[PET-OMat-S (machine-learned potential)] Si2C3 (I-4m2, #119), P = 10 GPa: mean lattice thermal conductivity at 300 K = 108.5 W/(m K), lattice thermal conductivity across the c axis at 300 K = 118.3 W/(m K), mean lattice thermal conductivity at 300 K with a single isotope of each element = 116.1 W/(m K)
[DFT-r2SCAN] CsRbNa2S2 (cesium rubidium sodium sulfide) (P4mm, #99): mean lattice thermal conductivity at 300 K = 1.240 W/(m K), lattice thermal conductivity across the c axis at 300 K = 1.491 W/(m K), lattice thermal conductivity along the c axis at 300 K = 0.740 W/(m K), mean lattice thermal conductivity at 300 K with a single isotope of each element = 1.242 W/(m K)